First-principles data

We ran r2SCAN+D3(BJ) on In2AlGa3As6 (P1) (on the lattice of In2AlGa3P6) and found that its calculated direct band gap is 1.548 eV.